Simulation summary

When the gas-phase dissociative ionization e⁻ + W(CO)4(SMe2) → W(CO)4 + Me2S⁺ + 2 e⁻ is calculated with ωB97M-V//ωB97X-D3(BJ) (remark: not checked against measurements), the thermochemical threshold Eth(0 K) is 10.24 eV.
When the gas-phase dissociative ionization e⁻ + Hf(MeCp)(NMe2)2 → Hf(MeCp)(NMe2)⁺ (rearranged) + NMe2 + 2 e⁻ is calculated with ωB97M-V//ωB97X-D3(BJ) (remark: not checked against measurements), the thermochemical threshold Eth(0 K) is 9.34 eV.
We ran PBE0-D3(BJ)//ωB97X-D3(BJ) on dissociative electron attachment to gas-phase Si(O)H(OH) yielding H⁻ and SiO(OH) (remark: not checked against measurements) and found that its thermochemical threshold Eth(0 K) is 2.98 eV.
We ran ωB97M-V//ωB97X-D3(BJ) on the gas-phase dissociative electron attachment e⁻ + TeCl(OiPr) → Te(OiPr) + Cl⁻ (remark: not checked against measurements) and found that its thermochemical threshold Eth(0 K) is -0.87 eV.